DFT-HSE06 predicts that Pt3NiCaS5O3 (Cm, no. 8) (remark: not the ground state) has a highest spin moment of any atom of 1.571 μ_B.
rVV10 predicts that C6H16CoN10O8 (P-1, no. 2) (+3.6% biaxial (001) strain at constant perpendicular cell length) has a highest spin moment of any atom of 2.609 μ_B, an E_strain of 3.869 meV per atom and an average of the two in-plane principal stresses (tension taken as positive) of 1.751 GPa.
DFT-HSE06 gives SmKO2 (R-3m, no. 166) (+1.5% strain applied along the [11-20] axis) a highest spin moment of any atom of 4.914 μ_B.
DFT-HSE06 predicts that HfFeLaBaO6 (I-4, no. 82) (remark: not the ground state) has a highest spin moment of any atom of 4.225 μ_B and a 50th-percentile optical transition energy of 10.36 eV.
DFT-HSE06 predicts that ZrVO4 (P2/c) (spins ferromagnetic) has a highest spin moment of any atom of 0.982 μ_B.
HSE06+D3(BJ) predicts that PdNO2F6 (Cmmm, no. 65) has a highest spin moment of any atom of 0.483 μ_B.
mBEEF gives FeBaSO6 (P312, no. 149) a highest spin moment of any atom of 1.712 μ_B.
LDA+U predicts that Eu2H3Cl (P-3m1, no. 164) has a highest spin moment of any atom of 6.737 μ_B.